According to LMBJ, ordered Mg0.75Hg0.25Se in P-43m has a hole effective mass (harmonic mean over directions) of 0.553 m0.
At the HISS level, ThSrF6 in Fm-3m (remark: doubtful) shows a hole effective mass (harmonic mean over directions) of 1.665 m0.
According to r²SCAN+SOC, HfAg3LiSe4 in P-43m has a hole effective mass (harmonic mean over directions) of 0.623 m0.
At the DFT-r2SCAN level, In2K3I5 in C2/m shows a hole effective mass (harmonic mean over directions) of 1.018 m0.
According to DFT-r2SCAN, Cs2KBP2 in I4/mmm has a hole effective mass (harmonic mean over directions) of 0.927 m0.
According to mBJ, Cd5PbTe6 in R3 has a hole effective mass (harmonic mean over directions) of 0.902 m0.
According to DFT-PBEsol, B7P2As3Sb2 in R3m (remark: doubtful: the gap is so narrow that the bands may be inverted) has a hole effective mass (harmonic mean over directions) of 0.296 m0.
At the HISS level, Mg3ZnO2S2 in C2 (remark: doubtful) shows a hole effective mass (harmonic mean over directions) of 3.305 m0.
According to LDA+SOC, RhLiSe2 in P-3m1 has a hole effective mass (harmonic mean over directions) of 0.814 m0.
At the DFT-r2SCAN level, ordered PbSnTe1.5Se0.5 in Cm (remark: doubtful) shows a hole effective mass (harmonic mean over directions) of 0.088 m0.
At the DFT-r2SCAN level, Sr3CaTa2O9 in P-3m1 (remark: doubtful) shows a hole effective mass (harmonic mean over directions) of 1.418 m0.
According to DFT (LDA), PbBaSe2 in R-3m has a hole effective mass (harmonic mean over directions) of 0.370 m0.